First-principles data

a-SiC:H with 42 at.% H (modeled as Si40C44H60), reaction Si-C + CH3OH → Si-OCH3 + H-C of one molecule with one Si-C bond, typical-bond average, N = 3; r2SCAN on r2SCAN+rVV10 geometries (remark: the same calculation in r2SCAN+rVV10 missed its lab check on reaction energies; the glass is a bond-switching model); net reaction energy E_rxn (reference: molecule in vacuum and empty glass matrix, negative values favorable): 1.37 eV
reaction Al(N(CH3)2)(dmap)* → Al(N(CH3)2)* + dmap* on Al-terminated NiAl(100), dmap: 1-dimethylamino-2-propoxide; r2SCAN+rVV10//rev-vdW-DF2 (remark: this method puts whole depositions too far uphill); energy change of the surface reaction, each species adsorbed on its own: 0.03 eV